{"compound": "Ca2Ag", "space_group": "I4/mmm", "method": "PET-OMAD-S (machine-learned potential)", "ΔEf [eV/atom]": -0.2}
{"compound": "Au2ZnSnS4", "space_group": "I-42m", "system": "on the lattice of Ag2ZnSnS4", "method": "AK13", "median optical transition energy E_med [eV]": 3.869}